Computed values

HSE06-D3(BJ)//r²SCAN+rVV10 predicts that the reaction O-H* + O-Hf(NEtMe)3* → (O)2Hf(NEtMe)2* + HNEtMe (later ligand exchange; following O-H* + Hf(NEtMe)4 → O-Hf(NEtMe)3* + HNEtMe; the grafted Hf is bonded to two O and one OH of the surface) on amorphous HfO2 with 6.7 OH groups per square nanometer (in-plane supercell area 1.19 nm²) (remark: not checked against measurements; one patch of a glass that a learned potential made) has a ΔE_rxn (separated products, best site found) of 0.57 eV and a reaction energy ΔE before by-product desorption, products adsorbed of -0.19 eV.

transition-state theory on ωB97M-V//r²SCAN+rVV10 gives the reaction [C2H3O2]* + Mo(NtBu)2(NMe2)2 → NMe2* + [C2H3O2]Mo(NtBu)2(NMe2) (Mo(NtBu)2(NMe2)2 = bis(tert-butylimido)bis(dimethylamido)molybdenum) at a full inhibitor layer of acetic acid (bound by AcOH + NH2* → C2H3O2* + NH3; 4.3 per nm²) on amorphous Si3N4, surface groups: 4.3 NH2/nm² + 4.3 NH/nm² (1.16 nm² periodic slab, gas held at 10 Pa) (remark: not checked against measurements; an unconfirmed saddle; crowded by its periodic images; its edge-sharing tetrahedra may be unusually reactive; one patch of a glass that a learned potential made; other bonds change too; the slab has a lower form; with estimated vibrations) a log10 of the site-normalized net reaction rate in s⁻¹ at 150 °C, with competing channels neglected of -19.9, a log10 of the site-normalized net reaction rate in s⁻¹ at 250 °C, with competing channels neglected of -17.1 and a log10 of the site-normalized net reaction rate in s⁻¹ at 350 °C, with competing channels neglected of -15.2.

r²SCAN+rVV10 gives GaN (wurtzite), Y content 8.33% of cation sites ((0001) layer under equibiaxial strain of -2%, one Ga44Y4N48 special quasi-random cell, domain-wall-free polarity inversion through the h-BN-like layered structure) a Ps along c (ΔP/2) of 136.2 μC/cm2, an average anion displacement during polarization switching, measured against the cations of 1.340 angstrom and an average dynamical charge per anion along the switching path of -2.91 e.

r²SCAN-D4//ωB97X-D3(BJ) predicts that the gas-phase ion-pair formation e⁻ + CFBr3 → CBr3⁺ + F⁻ + e⁻ (remark: not checked against measurements) has a thermochemical reaction threshold ΔE(0 K) of 8.82 eV.

PBEsol ΔSCF on r²SCAN+rVV10 geometries predicts that a surface Mo atom (bonded to 10 Mo, and to Ti of the adsorbate; level with the adsorbate-free surface's top heavy atom; one of 2 alike) beside the adsorbed product of the step Ti(NMe2)4 → Ti(NMe2)3* + NMe2* on pristine Mo(110) (surface concentration Γ = 0.89 nm⁻²) (remark: its lab check passed, but had no case like this; the product may have lower forms) has a binding energy of the Mo 3d5/2 photoemission line (zero at the Fermi level, calibrated using one measured line) of 227.57 eV and a Mo 3d5/2 core-level shift with respect to the substrate line of -0.33 eV.

optB88-vdW//rev-vdW-DF2 predicts that the reaction AlH2(Cp)* → AlH(Cp)* + H* on Al-terminated γ-TiAl(110) (remark: the same calculation in rev-vdW-DF2 missed its lab check; a bond is so stretched that an adsorbate may be little more than its pieces; the saddle has no imaginary mode on a rigid slab; the path may not begin at the reactant's pose) has an energy barrier for the surface reaction from the adsorbed initial state of 0.24 eV.

r²SCAN gives an Al-on-Si substitution (Al_Si) in 4H-SiC (P63mc) (Wyckoff 2b site, 4-fold coordinated by C, mean neighbour distance 1.89 Å) a Bader charge on Al for defect charge state q = -1 of 2.40 e.

PBEsol + Landauer transport predicts that the Σ3 (111) symmetric tilt grain boundary about the [1-10] axis in CsCl-type NiAl, with Cu substituting for Al (7.04 at/nm² of solute) (remark: the same calculation in r2SCAN missed its lab check on pure metals' clean boundaries; the solute hardly binds there; the solute's site lies off the boundary plane; may not be converged) has an excess specific resistance relative to the clean boundary of 0.328 fΩ m², a resistance-area product of 1.01 fΩ m², an average electron reflection coefficient of 52.2 % and an area-normalised Landauer conductance, G/A of 0.5180 ×10¹⁵ S/m².

r²SCAN gives an O atom (bonded to 1 In, 1 Ga and 1 Zn; to 2 In, 1 Ga and 1 Zn without the defect; 2.78 Å from the defect) at an O vacancy holding one H (charge -1; as H on metal; the missing O was bonded to 2 In and 1 Ga; nearest metals Ga at 1.7 Å, In at 1.9 Å, Ga at 3.3 Å, Zn at 3.6 Å and In at 3.7 Å) in amorphous InGaZnO4 with a low mass density of 4.75 g cm⁻³ (remark: such values missed their lab check; a learned potential made the glass; it may ionize in a larger cell; metals trap two of the electrons, and in HSE06 such forms are almost never as stable as charge +1) an oxygen-17 quadrupolar coupling C_Q of 4.34 MHz and an asymmetry parameter η of the electric field gradient tensor of 0.81.

LAK on r²SCAN geometries gives GaAs (F-43m) with Sn on 6.25% of the Ga sites (1.4×10²¹ cm⁻³) (periodic array of neutral dopants, at the undoped r2SCAN lattice, no spin-orbit coupling) (remark: not checked against measurements) an energy of the L valley above the CBM (undoped) of 0.276 eV and a change with doping in the height of the L valley above the conduction band edge of 0.011 eV.

optB88-vdW//rev-vdW-DF2 gives dissociation of adsorbed HCHO into adsorbed HCO and an adsorbed H atom on Ni-terminated δ-Ni2Si(100) (axes b < a < c) (remark: not checked against measurements) a reaction energy relative to isolated adsorbed species, without coadsorbate interactions of -0.01 eV.

RPBE on rescaled r²SCAN geometries gives the bound vacancy–boron pair in Ir (Fm-3m) (B coordinated by 5 Ir, vacancy formation energy included, B from B2H6 releasing H2) (remark: not checked against measurements) an energy of solution ΔE_sol (ZPE not included) of 1.46 eV and a solution energy including r2SCAN zero-point energy of 1.13 eV.

B2GP-PLYP-D3(BJ)//ωB97X-D3(BJ) predicts that the gas-phase dissociative ionization e⁻ + GeCl2(thf) → GeCl2 + THF⁺ + 2 e⁻ (thf: tetrahydrofuran) (remark: not checked against measurements) has a thermochemical reaction threshold ΔE(0 K) of 10.19 eV.

r²SCAN + SOC gives Al8Mo3 (C2/m) (remark: not checked against measurements; it has a gap in HSE06, so may be no metal) a (ρλ)_xx along a, constant mean free path of 378 ×10⁻¹⁶ Ω m², a ρ·λ figure of merit along b (yy, constant mean free path) of 657 ×10⁻¹⁶ Ω m², a (ρλ)_zz, constant mean free path of 420 ×10⁻¹⁶ Ω m², a resistivity–mean free path product ρλ, xz component, constant-λ approximation of -33.9 ×10⁻¹⁶ Ω m² and a product of bulk resistivity and electron mean free path, averaged over current directions, with constant mean free path of 456 ×10⁻¹⁶ Ω m².

HSE06-D3(BJ)//r²SCAN+rVV10 predicts that the reaction H2S → SH* + H* (dissociative adsorption) on bare α-quartz SiO2(0001), closed by siloxane bridges (1.44 nm² cell) (remark: one edge is a state of the slab's back; the saddle covers only part of the step; the saddle may be that of another motion) has a theoretical thin-slab Eg at the TS including surface states of 4.98 eV.

transition-state theory on optB88-vdW//r²SCAN+rVV10 predicts that the reaction Hf(OiPr)4 → Hf(OiPr)3* + OiPr* (Hf(OiPr)4 = tetraisopropoxohafnium) at a full inhibitor layer of butanethiol (bound by BuSH → C4H9S* + ½ H2; 5.7 per nm²), less one molecule per cell, on bare Ru(0001) surface (1.57 nm² periodic slab, gas held at 10 Pa) (remark: not checked against measurements; from a constrained structure, not a true saddle; the final products' energy is unknown; with estimated vibrations) has a log10 of the site-normalized net reaction rate in s⁻¹ at 150 °C, with competing channels neglected of -38.1, a log10 of the site-normalized net reaction rate in s⁻¹ at 250 °C, with competing channels neglected of -31.8 and a log10 of the site-normalized net reaction rate in s⁻¹ at 350 °C, with competing channels neglected of -27.5.

RPBE gives MeSH adsorbed on bare θ-TaN(0001), ending in Ta (coverage 1.12 per nm², reacted: split into CH3S (on Ta) and H (on Ta), 1 S-H bond opened) (remark: the same calculation in r2SCAN+rVV10 missed its lab check; the surface is metastable, as it has a lower form; other products may be lower) an E_ads for reactive adsorption from the gas phase (negative if exothermic) of -3.56 eV.

HSE06 + Boltzmann transport with a constant relaxation time predicts that YNiGe (Pnma) (r2SCAN structure, axes b < a < c) (remark: the same calculation in r2SCAN missed its lab check on Hall coefficients for a constant mean free path) has an ordinary low-field Hall coefficient RH for B ∥ a at 295 K (negative for electrons) of 6.12 ×10⁻¹⁰ m³/C, a 295 K ordinary Hall coeff. (low field, B along b, − for electrons, + for holes) of 0.301 ×10⁻¹⁰ m³/C, a low-field ordinary RH (295 K, H ∥ c) of 3.63 ×10⁻¹⁰ m³/C and an orientation-averaged normal Hall coefficient at 295 K (low field, negative for n-type conduction) of 3.35 ×10⁻¹⁰ m³/C.

r²SCAN ΔSCF on r²SCAN+rVV10 geometries gives an F atom (bonded to B, and to Al of the surface) of intact adsorbed BF3 on bare α-Al2O3(0001) (coverage 0.73 per nm²) (remark: its lab check passed, but had no case like this; partly dissociated, with a bond stretched by over 18%) a F 1s core-electron binding energy (CEBE) from the adsorbate-free substrate's vacuum level on a scale anchored to one measured line of 691.98 eV.

r²SCAN+rVV10 predicts that the reaction O-H* + MoO2Cl2 → O-MoO2Cl* + HCl (first ligand exchange) on TiN(111), with a full layer of O in the places of the next N, and H on one O in three (in-plane supercell area 0.93 nm²) (remark: this method missed its lab check on barriers; the path was followed in a higher electronic state) has an activation energy with respect to the adsorbed reactant of 0.90 eV, an ETS − E(separated reactants) of -0.33 eV, an activation energy of the reverse reaction starting from an intermediate of 0.47 eV and an energetic span δE, max(Ej − Ei) with state j after state i, desorption included of 0.97 eV.

HSE06 gives substitutional silicon on the carbon site in the vicinity of the polar-face 4H-SiC/SiO2 interface (5.8 Å into the 4H-SiC from interface 2, the C face, (000-1), of 4H-SiC against SiO2, at a site bonded to 4 Si, Fermi level at the VBM of 4H-SiC, against Si and graphite) (remark: one site in one model; not checked against measurements) a ΔEf, charge state +2 of 4.11 eV, a ΔEf, charge state +1 of 3.87 eV and a ΔEf, charge state 0 of 4.20 eV.

r²SCAN-D4//ωB97X-D3(BJ) predicts that gas-phase negative ion formation via e⁻ + GaCl2(PH3) → GaCl(PH3)⁻ + Cl (remark: not checked against measurements) has a thermochemical reaction threshold ΔE(0 K) of 2.26 eV.

LAK on r²SCAN geometries gives an O atom (bonded to 1 Ga and 2 Zn; 3.41 Å from the defect) at an O vacancy (charge 0; the missing O was bonded to 1 In and 2 Ga; nearest metals In at 1.5 Å, Ga at 1.7 Å, Ga at 2.8 Å, Zn at 3.2 Å and Zn at 3.3 Å) in amorphous mixed oxide of indium, gallium and zinc in the atomic proportions 2:1:1 (remark: such values missed their lab check; a learned potential made the glass) an oxygen-17 quadrupolar coupling C_Q of 4.38 MHz.

HSE06 predicts that a pair made of a substitutional As atom and a substitutional Mg atom (As_C–Mg_C) in cubic diamond (C) (ground-state structure at each charge state q) has a relaxation volume for q = -1, EF at the VBM of 19.7 Å3, a relaxation volume at charge -1, Fermi level at the bottom of the conduction band of 18.8 Å3, a biaxial strain coefficient of the formation energy ((001) plane, tensile strain positive) in charge state -1, Fermi energy at the valence-band maximum of -1017 meV/%, a strain sensitivity of the defect formation energy under [110] uniaxial tensile stress, signed minimum over orientations (q = -1, Fermi level at VBM) of -608 meV/% and a maximum strain derivative of the defect formation energy over orientations, uniaxial tension along [110], charge state -1, Fermi level at the VBM of -399 meV/%.

PBE0-D3(BJ)//ωB97X-D3(BJ) predicts that the reactant complex of the gas-phase abstraction MoO2I2 + SiCl3 → MoO2I + SiCl3I (doublet) (remark: not checked against measurements) has a H(298 K) − ΣH(free reactants, 298 K) of -29.0 kJ/mol.

HSE06 predicts that wurtzite AlN with substitutional Hf (4.17% of cations) and substitutional C (4.17% of anions) (stress-free, Al46Hf2C2N46 SQS supercell, one configuration) has a static dielectric tensor component ε11 = ε22 at constant strain (3 ∥ c) of 8.13 and a static k value along c at fixed strain of 11.11.

r²SCAN+rVV10 with HSE06 band edges gives a Ta-on-Ge substitution (Ta_Ge) in cristobalite-like GeSe2 (I-42d) (remark: this method missed its lab check) a highest stable defect charge state of 1 e and a minimum stable charge state of -2 e.

r²SCAN (VASP) predicts that B on Si's site at the extrinsic stacking fault on (111) in Si (Fd-3m) (charge -1, relative to its site in the bulk) (remark: not checked against measurements) has an E_seg (cubic stacking, 1.2 Å from the fault midplane) of 0.014 eV, an E_site at d = 2.0 Å from the fault center (hexagonal layer) of 0.047 eV, an E_site at d = 4.3 Å from the fault center (hexagonal layer) of 0.052 eV, an E_seg (cubic stacking, 5.1 Å from the fault midplane) of 0.012 eV and an E_seg (cubic stacking, 13.8 Å from the fault midplane) of 0.000 eV.

r²SCAN predicts that Ag-doped Σ9 (114)[1-10] symmetric tilt grain boundary of fcc Cu (A = 1.08 nm² per solute) (remark: this method missed its lab check) has a segregation energy at the preferred site with respect to the substitutional position in bulk Cu (negative = exothermic) of -0.50 eV.

HSE06 predicts that Pd5In3 (Pbam) (r2SCAN-relaxed structure, c < a < b) has a resistivity–mean free path product for transport along a, constant-λ approximation of 17.0 ×10⁻¹⁶ Ω m², a b-axis ρ₀λ figure of merit in the constant-mean-free-path approximation of 17.0 ×10⁻¹⁶ Ω m², a ρλ along the c axis at constant λ of 14.4 ×10⁻¹⁶ Ω m² and a ρ×λ figure of merit (constant mean free path, from the isotropic average of the conductivity tensor) of 16.0 ×10⁻¹⁶ Ω m².

LAK on r²SCAN geometries gives β-phase Ga2O3 (C2/m) doped on O sites to F/(F + O) = 1.67 at.% (9.5×10²⁰ F atoms/cm³) (neutral dopant in a periodic supercell, site coordinated by 3 Ga (1 tetrahedral), undoped r2SCAN lattice parameters, Cs site symmetry, without SOC) (remark: not checked against measurements; another form is close in energy, and other methods may prefer it) a Fermi level relative to the conduction band minimum of 1.016 eV.

ωB97X-D3(BJ) gives gaseous Zr(NMe2)(OH)2⁺ (singlet, cation of: (dimethylamido)dihydroxozirconium) a Zr partial atomic charge (Hirshfeld) of 1.16 e, a dimethylamido ligand charge (Hirshfeld) of 0.10 e and a Hirshfeld charge on each OH ligand of -0.13 e.